Calculated properties

PET-MAD-S 1.6 (machine-learned potential) predicts that Pb$_2$SSe (11-20) (R-3m) (8.6 Å film) has an E$_{surf}$ of 0.3 J m-2. r²SCAN+SOC gives a substitutional La impurity at the Th site in ThPt$_2$ (Fd-3m) (1 in 8) an average DOS within approximately ±0.4 eV of the Fermi level of 0.657 states/eV per atom. WC predicts that a neutral Si self-interstitial in GeSi$_5$N$_8$ (Pm) (28-atom cell, from the pure elements) (remark: doubtful: it includes the strain energy of another functional's geometry) has a defect formation enthalpy ΔH$_f$ of 4.5 eV. PBE gives a neutral Cs vacancy in CsAlO2 (Fd-3m) (32-atom cell) (remark: doubtful: the moment doesn't fit the electron count, so bands are partly filled on this k-mesh) a net spin magnetisation per cell of 0.726 μB and a highest spin magnetic moment among all atomic sites of 0.079 μB. PBE+rVV10L predicts that Sn2Ge3Si3 (P3m1) has a computed highest occupied to lowest unoccupied eigenvalue gap of 0.000 eV. PET-OMat-S (machine-learned potential) gives In substituting for Pb (site 3 of 3) in Pb5SnSe6 (P2/m) (1 in 10) a ΔE$_{sub}$ of 0.4 eV. r²SCAN gives a neutral N vacancy defect (site 1 of 4) in MgZnSi$_2$N$_4$ (P2$_1$) (32-atom cell) a net spin magnetisation per cell of 1 μB and a highest spin magnetic moment among all atomic sites of 0.071 μB. rev-vdW-DF2 gives a substitutional Sb impurity at the S site in PdPtSTe (R3m) (1 in 7) a ΔE$_{sub}$ of -0.1 eV. PBEsol predicts that a substitutional Mg impurity at the Al site in 3C-aluminium nitride (1 in 16) has a ΔE$_{sub}$ of 3.4 eV. PET-MAD-S 1.6 (machine-learned potential) predicts that a neutral Ti vacancy defect in TiNb$_3$Al$_2$C$_2$ (P3m1) (32-atom cell, from the pure elements) has a defect formation enthalpy ΔH$_f$ of 4.8 eV. r²SCAN predicts that the (110) surface of NbW2CrP2 (P4mm) (9.0 Å film) (remark: doubtful) has an average DOS within approximately ±0.2 eV of the Fermi level of 0.591 states/eV per atom. vdW-DF-cx gives a neutral Ge vacancy defect in beta-trigermanium tetranitride (P6$_3$/m) (28-atom cell, Ge-rich) (remark: doubtful: it includes the strain energy of another functional's geometry) a defect formation enthalpy ΔH$_f$ of 9.0 eV. PBE gives AuCu$_3$ (11-20) (R-3m) (6.7 Å film) (remark: doubtful: the k-mesh, or the interpolation on it, may be too coarse) a vacuum work function of 4.3 eV. PBEsol gives BiSbSTe$_2$ (Cm) (remark: without LO-TO splitting) a maximum zone-center phonon frequency (no LO-TO splitting) of 213 cm⁻¹. PBE gives a (001) film of MoSi2 (about 8 Å thick) a vacuum work function of 4.4 eV. PBE predicts that Li$_3$LaCSe (P3m1) has a lowest optical phonon frequency at Γ (imaginary shown as negative) of 85.61 cm⁻¹. HSE06@PBE predicts that a two-dimensional (2D) nanosheet of Ge$_2$Sb$_2$Se$_5$ (P-3m1) (1 layer) has an ionization energy of 5.4 eV. r²SCAN predicts that a substitutional Ag impurity at the Cu site in CuCd$_2$GaS$_4$ (I-42m) (1 in 5) has a computed maximum bandgap in the neighbourhood of the Fermi energy of 0.993 eV and a computed highest occupied to lowest unoccupied eigenvalue gap of 0.993 eV. RPBE gives Cs$_3$BrI$_2$ (110) (P4/mmm) (6.3 Å film) a CBM depth below vacuum of 1.3 eV. HSE06 predicts that Sc$_3$AlN$_4$ (I4/mmm) has a computed maximum bandgap in the neighbourhood of the Fermi energy of 1.455 eV and a computed highest occupied to lowest unoccupied eigenvalue gap of 1.455 eV. PBEsol gives a substitutional N impurity at the O site (site 3 of 5) in NbVO$_5$ (Cc) (3.33% N) a cell parameter a of 12.36 Å, a lattice parameter b of 4.781 Å, a c of 5.486 Å, an average distance from the dopant atom to the nearest neighboring atom of 1.802 Å and a relative change in mean atomic volume of 0.315 %. PBE gives KMnP (100) (P4/nmm) (5.7 Å film) (remark: not the ground state; doubtful) an average DOS within approximately ±0.2 eV of the Fermi level of 0.475 states/eV per atom and a spin polarization ratio near the Fermi energy of -23.24 %. HSE06@PBE gives a two-dimensional (2D) nanosheet of In$_3$Se$_2$S (remark: doubtful) a CBM depth below vacuum of 4.1 eV. SCAN predicts that CuAu-ordered InGaP$_2$ (P-4m2) has a mean atomic volume of 23 Å³ per atom.